DFT results

According to DFT-r2SCAN, Nb3C (Cmcm) (on the lattice of V3C) has an avg. NN distance rNN of 2.196 Å and a d_avg (Nb site to first-shell neighbours) of 2.515 Å.

According to DFT-r2SCAN, Ni5Sc (F-43m) (+1.6% biaxial strain in the (111) plane, other dimensions held) has an avg. NN distance rNN of 2.471 Å, a shortest Sc nearest-neighbour distance of 2.761 Å and a longest Sc–X distance (X = first-shell neighbor) of 2.902 Å.

At the r2SCAN+D3(BJ) level, Nb4S3Se5 (P3m1) (+2.4% uniaxial strain along [1-100], other dimensions held) shows an avg. NN distance rNN of 2.541 Å, a shortest Se nearest-neighbour distance of 2.593 Å and a longest Se–X distance (X = first-shell neighbor) of 2.631 Å.

At the DFT-r2SCAN level, AlGaIn3As5 (Imm2) (on the lattice of In3GaAlP5) shows an avg. NN distance rNN of 2.452 Å and a mean distance between the arsenic site and the 4 closest atoms of 2.482 Å.